Calculations on cubic Cs1 Li1 Mo1 Se4 (F-43m) with PBEsol yield a volume of 46 Å3/atom.